{"compound": "4H-SiC", "space_group": "P6_3mc, no. 186", "system": "H interstitial defect next to a Si antisite on the C site, 4H polytype, charge -1, on the C site with 4 Si at 1.89 Å", "method": "r2SCAN", "remark": "such values missed their lab check", "initial-state C 1s binding-energy shift from the perfect crystal (mean over 2 atoms 2.0 Å from the defect's centre, the lower in value of 2 sorts there) [eV]": -0.82, "initial-state C 1s binding-energy shift from the perfect crystal (one atom 2.0 Å from the defect's centre, the higher in value of 2 sorts there) [eV]": -0.58, "initial-state C 1s binding-energy shift from the perfect crystal (one atom 3.6 Å from the defect's centre, the lower in value of 2 sorts there) [eV]": -0.60, "initial-state C 1s binding-energy shift from the perfect crystal (mean over 2 atoms 3.6 Å from the defect's centre, the higher in value of 2 sorts there) [eV]": -0.38}